DFT results

Formula, Symmetry, Case, Theory, Remark, Result
O2 Y1, C2/m, -, vdW-DF2, -, computed direct band gap 4.187 eV
CoCuSnBi, P3m1, "(11-20) surface, 6.1 Å film", r2SCAN, -, work function 4.4 eV
Cu1 Mn4 S8(001), F-43m, 13.8 Å thick film, r2SCAN, not the ground state, ⟨d_NN⟩ 2.309 angstrom; film thickness (nucleus to nucleus) 12.46 angstrom; smallest interatomic separation 2.255 angstrom
Ga1 La1 Rh1, P4/nmm, "neutral missing La atom, 24 atoms/cell", r2SCAN, -, electronic DOS in a window of about ±0.4 eV centered on the Fermi energy 0.629 states/eV per atom
Ag2 P1 Rb1 S2 Se2, C2, -, r2SCAN, -, computed widest DOS gap near the Fermi level E_F 1.301 eV; computed HOMO-LUMO energy gap ΔE_HL 1.301 eV
In1 Rh2 Sn1, I4/mmm, -, PBEsol, without LO-TO splitting, highest-frequency Γ mode without LO–TO splitting 175 cm⁻¹
Ir1 Mg1 Pt1 Ti1, I-4m2, -, r2SCAN, -, atomic volume 15 Å³ per atom
Ga2BN2P, Imm2, -, AFQMC, -, energy of cohesion 4.698 eV atom⁻¹
In2 La1 Pd1(001), Cmcm, 11.2 Å thick film, r2SCAN+D3(BJ)+SOC, -, work function 3.9 eV
P2 S6 V1, R3, -, HSE06+D3(BJ), -, largest atomic spin magnetic moment 1.587 μB
As1 Na6 O12 Rb3 Sb2, I222, -, PBEsol, -, atomic volume 17 Å³ per atom
Cs1 H1 Na1 P1(11-20), P3m1, 20.3 Å thick film, optB86b-vdW, -, computed band-gap energy 0.8 eV
Ge4 Ni3 Pt1 Sr2, C222, "Cu at the Ni position (4-fold site), 1 out of 9", AM05, doubtful: it includes the strain energy of another functional's geometry, ΔE_sub 0.3 eV
PbSnS2, P-1, "neutral Sn vacancy, 32-atom cell, from the pure elements", SevenNet-0 (machine-learned potential), -, energy of formation 0.4 eV
Cu3 In1 Se4 Ti1, P-43m, -, MACE-MPA-0 (machine-learned potential), -, ΔE_f -0.4 eV atom⁻¹
C3 Nb1 Ti2(10-10), P-3m1, 13.3 Å thick film, LDA, -, work function 3.9 eV
magnesium sulfide (MgS), P42/mnm, "(001)-oriented surface, 10.2 Å thick film", revTPSS, -, EA 2.6 eV
Y2Al, Pnma, -, WC, doubtful: it includes the strain energy of another functional's geometry, ΔE_f -0.3 eV atom⁻¹
Bi1 O5 Rb1 Sr2, Immm, "S at the O position (6-fold site), 1 out of 20", WC, doubtful: it includes the strain energy of another functional's geometry, ΔE_sub 3.6 eV
Ir4 Nb1 Sn7, Amm2, dopant pair: middle, optPBE-vdW, -, electronic DOS in a window of about ±0.4 eV centered on the Fermi energy 0.403 states/eV per atom
Cu1 S2 Y1, P212121, "N at the S position (site 1 of 2), 1 out of 16", PBEsol, doubtful, total spin moment m_s of the cell 0.434 μB; largest atomic spin magnetic moment 0.058 μB
Nb1 Pt1 Si1(010), Pnma, 9.5 Å thick film, BEEF-vdW, -, work function 4.8 eV
Zr5Sb4, P63/mcm, "Bi substituting for Sb (8-fold site), 1 in 16", vdW-DF2, -, electronic DOS in a window of about ±0.4 eV centered on the Fermi energy 0.626 states/eV per atom
MgScNiCu, F-43m, "neutral Ni-on-Mg antisite, 32-atom cell, from the pure elements", PET-OMat-S (machine-learned potential), -, energy of formation 0.4 eV
ordered Hf0.5Zr2.5In2, P4/mmm, -, PET-OMat-S (machine-learned potential), -, wavenumber of the lowest-lying optical phonon at the Brillouin zone centre (negative if imaginary) 41.23 cm⁻¹
Ru2Al3, I4/mmm, "As substituting for Al (next to 6 Al and 8 Ru), 16.7% As", r2SCAN, "doubtful: the average over energy may be far from the value at the Fermi level itself, and can even change the other way", electronic DOS in a window of about ±0.4 eV centered on the Fermi energy 0.303 states/eV per atom
ordered Cd0.5Hg0.5C2N2Se2, P1, "Bi at the Se position, 1 out of 8", HSE06, -, computed widest DOS gap near the Fermi level E_F 1.764 eV; computed HOMO-LUMO energy gap ΔE_HL 1.764 eV; total spin moment m_s of the cell 1 μB; largest atomic spin magnetic moment 0.437 μB
Au1 Sc1, -, "slab model of the (110) surface, approximately 14 Å thick, with Li on the outermost Sc sites", PBEsol, -, work function 3.7 eV
Al2 As2 Sr1, P63/mmc, -, PBEsol, -, lattice parameter a 4.014 angstrom; c-axis length 17.44 angstrom
Co1 Fe1 Ga1 Rh1(110), F-43m, 6.2 Å thick film, HSE06, -, total magnetic moment per atom 1.3 μ_B/atom
Al2 Ru3 Ti1(11-20), P-3m1, 8.5 Å thick film, MS0, -, computed band-gap energy 0.0 eV
NiC2O4, P21/c, "neutral C vacancy, 28-atom cell", PBEsol, not the ground state, total spin moment m_s of the cell 8 μB; largest atomic spin magnetic moment 1.601 μB